First-principles data

Compound  Case  Functional  Remark  Free-surface segregation energy from a substitutional site in bulk Mo (negative if bound) (solute at its most stable site on either fracture surface) [eV]
Ni-doped Σ3 (111)[1-10] symmetric tilt grain boundary in bcc Mo  0.69 nm² per solute atom  DFT (r2SCAN)  not checked against measurements  -1.23